First-principles data

Calculations on Cs2LiAgBr3Cl (P4mm) with M11 yield a photon energy at which the absorption coefficient reaches 10 μm⁻¹ of 9.313 eV, a R(589 nm) of 4.439 %, a refractive index at a wavelength of 589 nm of 1.534, a 589 nm extinction coefficient of 0.000, a refractive index at a wavelength of 193 nm of 1.627 and a 193 nm extinction coefficient of 0.000.
With HSE06 hybrid DFT, we obtain for a neutral Se monovacancy (V_Se) (6-fold site) in Sc6ZrSe8 (I4/mmm) (30-atom supercell, referenced to the pure elements) (remark: doubtful: it includes the strain energy of another functional's geometry) a formation enthalpy of 3.87 eV.
Calculations on LiCu2TaSe4 (P-42m) with WC yield a calculated energy band gap of 1.52 eV.
With HSE06 hybrid DFT, we obtain for a Bi substitutional on Se (Bi_Se) in ordered PbSe0.5Te0.5 (Pmm2) (sublattice concentration 1/8) (remark: doubtful: it includes the strain energy of another functional's geometry) a substitution energy E_sub of 2.02 eV.
Calculations on CSi4 (Imm2) with GGA-PBEsol yield a heat of formation of 0.14 eV/atom.
Calculations on a Sb substitutional on Zn (Sb_Zn) in sanmartinite (ZnWO4) (sublattice concentration 1/4) with vdW-DF-C09 yield a cell spin magnetic moment of 0.969 μB and a highest spin magnetic moment among all atomic sites of 0.249 μB.
With GAM, we obtain for the (100) surface of Ta4Ga2C (Pbam) (7.2 Å film) a N(E) within ~0.2 eV of E_F of 0.640 states/eV per atom.
Calculations on a neutral Zn monovacancy (V_Zn) (site 2 of 4) in ordered Sr0.25Ca0.75Zn2 (Cm) (36-atom supercell, referenced to the pure elements) with BEEF-vdW (remark: doubtful: it includes the strain energy of another functional's geometry) yield a formation enthalpy of 1.04 eV.
Calculations on the (11-20) Sn2Si7C surface (R3m) (5.8 Å thick film) with SOGGA yield a calculated energy band gap of 0.00 eV.
Calculations on the (110) Ti2Ag5 surface (I4/mmm) (8.2 Å thick film) with HSE06 hybrid DFT yield a N(E) within ~0.2 eV of E_F of 0.514 states/eV per atom.
Calculations on the (110) surface of Ra2TlTaO6 (Fm-3m) (9.0 Å film) with HSE12s yield an electron affinity of 4.63 eV.
Calculations on AgCu2BiF8 (I422) with r2SCAN+D3(BJ) yield a highest spin magnetic moment among all atomic sites of 0.762 μB.
With optPBE-vdW, we obtain for a neutral C interstitial defect (C_i) in Ba8SrPt4 (P-1) (26-atom supercell, referenced to the pure elements) (remark: doubtful: it includes the strain energy of another functional's geometry) a formation enthalpy of 1.74 eV.
Calculations on a neutral Zn monovacancy (V_Zn) (site 2 of 3) in CdZn5O6 (C222) (supercell size: 24 atoms) with r2SCAN meta-GGA yield a cell spin magnetic moment of 1.999 μB and a highest spin magnetic moment among all atomic sites of 0.402 μB.
With r2SCAN meta-GGA, we obtain for Mn2Ni (Pnma) a N(E) within ~0.4 eV of E_F of 1.043 states/eV per atom, a spin polarisation near the Fermi level of 9.64 % and a highest spin magnetic moment among all atomic sites of 3.194 μB.
With DFT-LDA, we obtain for a Te substitutional on P (Te_P) (site 1 of 2) in Al3PAs2 (Pm) (sublattice concentration 1/8) (remark: doubtful: it includes the strain energy of another functional's geometry) a substitution energy E_sub of 1.25 eV.